{"formula": "SiGe", "sg": "Pmma", "case": "-2.4% equibiaxial strain in (100)", "xc": "r²SCAN+rVV10", "E_strain [meV per atom]": 16.04, "mean in-plane stress σ_∥ (positive = tensile) [GPa]": -5.152}